Computed values

At the ωB97M-V/C-PCM//B3LYP-D4 level, the aq. reaction producing CH3COOH + SiF3(OSiF3) from CH3C(O)OOH + SiF3(SiF3) (undissociated molecules at 1 mol/L in pure water, no explicit solvent) (remark: checked against only a few measurements) shows a Gibbs energy of reaction at 25 °C of -586.6 kJ/mol.

At the PBE0-D3(BJ)/SMD//B3LYP-D4 level, the aq. reaction producing CH3COOH + Si(OH)(OCH3)(OSiH3)2 from CH3C(O)OOH + Si(OH)(CH3)(OSiH3)2 (undissociated molecules at 1 mol/L in pure water, no explicit solvent) (remark: checked against only a few measurements) shows a Gibbs energy of reaction at 25 °C of -316.8 kJ/mol.

According to ωB97M-V/SMD//B3LYP-D4, the aq. reaction producing GeH4 + GeF(OH)3 from H2O + GeF(OH)2(GeH3) (undissociated molecules at 1 mol/L in pure water, no explicit solvent) (remark: checked against only a few measurements) has a Gibbs energy of reaction at 25 °C of -0.4 kJ/mol and an electronic energy of reaction of 19.2 kJ/mol.

At the LC-ωPBE-D3(BJ)/SMD//B3LYP-D4 level, the aqueous reaction Cl2 + Si2H6 → SiH3Cl + SiH3Cl (undissociated molecules at 1 mol/L in pure water, no explicit solvent) (remark: checked against only a few measurements) shows a Gibbs energy of reaction at 25 °C of -357.1 kJ/mol.

According to LC-ωPBE-D3(BJ)/SMD//B3LYP-D4, the aq. reaction producing CH4 + Si(OH)(ONH2)(OSiH3)2 from Si(OH)(CH3)(OSiH3)2 + NH2OH (undissociated molecules at 1 mol/L in pure water, no explicit solvent) (remark: checked against only a few measurements) has a Gibbs energy of reaction at 25 °C of -77.2 kJ/mol.

According to LC-ωPBE-D3(BJ)/SMD//B3LYP-D4, the aqueous reaction SiF2(OH)(CH3) + NH2OH → CH4 + SiF2(OH)(ONH2) (undissociated molecules at 1 mol/L in pure water, no explicit solvent) (remark: checked against only a few measurements) has a Gibbs energy of reaction at 25 °C of -61.5 kJ/mol.

At the PBE0-D3(BJ)/SMD//B3LYP-D4 level, the aqueous reaction H3PO4 + Hf(OH)3(NHHf(OH)3) → P(O)(OH)2(OHf(OH)3) + Hf(OH)3(NH2) (undissociated molecules at 1 mol/L in pure water, no explicit solvent) (remark: checked against only a few measurements) shows a Gibbs energy of reaction at 25 °C of -86.9 kJ/mol.

According to ωB97M-V/SMD//B3LYP-D4, the formation of HfF3(OH) and Hf(OH)4 from HF and Hf(OH)3(OHfF2(OH)) in an aqueous medium (undissociated molecules at 1 mol/L in pure water, no explicit solvent) (remark: checked against only a few measurements; the continuum hydrates HF too weakly) has a Gibbs energy of reaction at 25 °C of -42.6 kJ/mol and an electronic energy of reaction of -19.2 kJ/mol.

According to PBE0-D3(BJ)/SMD//B3LYP-D4, the reaction H3PO4 + Si(OH)3(OGa(OH)2(H2O)) → P(O)(OH)2(OGa(OH)2(H2O)) + Si(OH)4 in water (undissociated molecules at 1 mol/L in pure water, no explicit solvent) (remark: checked against only a few measurements) has a Gibbs energy of reaction at 25 °C of -26.4 kJ/mol.

At the r²SCAN-D4/SMD//B3LYP-D4 level, the aq. reaction producing HCl + Si(OH)4 from HOCl + SiH(OH)3 (undissociated molecules at 1 mol/L in pure water, no explicit solvent) (remark: checked against only a few measurements) shows a Gibbs energy of reaction at 25 °C of -363.0 kJ/mol.

At the r²SCAN-D4/SMD//B3LYP-D4 level, the aqueous reaction HF + Si(OH)3(Ge(GeH3)3) → SiF(OH)3 + GeH(GeH3)3 (undissociated molecules at 1 mol/L in pure water, no explicit solvent) (remark: checked against only a few measurements; the continuum hydrates HF too weakly) shows a Gibbs energy of reaction at 25 °C of -134.9 kJ/mol.

According to r²SCAN-D4/SMD//B3LYP-D4, the aqueous reaction SiF3(NHCH3) + H2O → CH3(NH2) + SiF3(OH) (undissociated molecules at 1 mol/L in pure water, no explicit solvent) (remark: checked against only a few measurements) has a Gibbs energy of reaction at 25 °C of -42.1 kJ/mol.